First-principles data

With PET-OMat-S (machine-learned potential), we obtain for CaFe2Si2 (space group I4/mmm) (-1% uniaxial strain along [100]) (remark: without LO-TO splitting) a top optical phonon of 398 cm-1.
Calculations on MgSc2Rh (space group P4mm) (6 GPa) with HSE06 (remark: without LO-TO splitting) yield a top optical phonon of 327 cm-1.
With r²SCAN+D3(BJ), we obtain for Cu2Bi2O2SSe (space group P4mm) (+2.4% uniaxial strain along [001]) (remark: without LO-TO splitting) a top optical phonon of 446 cm-1.
With MACE-MPA-0 (machine-learned potential), we obtain for Hf2ZrGa3 (space group Cmmm) (+2.25% biaxial strain in the (001) plane, other dimensions held) (remark: without LO-TO splitting) a top optical phonon of 164 cm-1.
Calculations on BeZn3Te4 (space group I-42m) ((001) in-plane biaxial strain of +2%, no out-of-plane cell relaxation) with r²SCAN (remark: without LO-TO splitting) yield a top optical phonon of 399 cm-1.
Experiment gives unstrained Cu2O (Pn-3m) a highest zone-centre phonon of 79 meV (Γ4- (Γ15-) mode). Calculations on Cu2O (space group Pn-3m) (applied [110]–[001] shear of +3%) with r²SCAN (remark: without LO-TO splitting) yield a top optical phonon of 650 cm-1.
Calculations on Cu2SiS3 (space group Cmc21) (+2% uniaxial strain along [100], other dimensions held) with GGA-PBEsol (remark: without LO-TO splitting) yield a top optical phonon of 528 cm-1.
Calculations on Mg4CuGa (space group I422) with PET-MAD-S 1.6 (machine-learned potential) (remark: without LO-TO splitting) yield a top optical phonon of 268 cm-1.